DFT results

Sr2BeO3 (Cmce) was studied in DFT-r2SCAN, where its crystal density equals 4.85 g/cm^3, its energy relative to the most stable decomposition products equals 15 meV per atom and its E_coh equals 5.62 eV atom⁻¹. Within rev-vdW-DF2, La3Zn11 (Immm) is found to have a formation enthalpy of -0.3 eV atom⁻¹.